At the r2SCAN level, the Pd$_5$Au$_2$Zn$_2$ (100) surface in C2/m (11.2 Å thick layer) shows a density of electronic states g(E) within roughly 0.2 eV on either side of the Fermi level of 0.460 states/eV per atom.
According to rev-vdW-DF2, cubic HfV$_2$O$_7$ in Pa$\bar{3}$ (remark: doubtful: it includes the strain energy of another functional's geometry) has a formation energy from the elements of -2.9 eV atom⁻¹.
At the r2SCAN level, a $\mathrm{As_{P}}$ center (site 5 of 5) in In$_4$Al$_2$P$_5$Sb in P1 (1 in every 10 substituted) shows a computed largest eigenvalue gap in the neighborhood of the Fermi level of 0.927 eV and a computed HOMO-LUMO gap of 0.927 eV.
According to r2SCAN, a $\mathrm{Pb_{In}}$ center in Y$_4$Zn$_3$In in R$\bar{3}$m (1 in every 4 substituted) has a lattice constant a of 5.115 angstrom, a cell parameter along the c axis of 25.19 angstrom, a doped-site bond distance d$_{avg}$, averaged over the 14 nearest neighbours of 3.419 angstrom and an atomic volume change ΔΩ/Ω$_0$ of 0.413 %.
At the rMS-RPBEl level, a free-standing 2D crystal of ZrSnTe$_4$ in P2/m (1L) (remark: doubtful: it includes the strain energy of another functional's geometry) shows a formation energy from the elements of -0.5 eV atom⁻¹.
At the r2SCAN level, La2Zn2In in P4/mbm shows a mean atomic volume of 26 Å3/atom.
At the r2SCAN+D3(BJ) level, a $\mathrm{As_{Se}}$ center (site 1 of 5) in Mg$_2$Cd$_3$Se$_5$ in Cm (1 in every 15 substituted) (remark: doubtful: it includes the strain energy of another functional's geometry) shows an energy of substitution of 2.6 eV.
At the PET-MAD-S 1.6 (machine-learned potential) level, Sc$_3$Sn in Pm$\bar{3}$m shows a compression modulus of 66 GPa.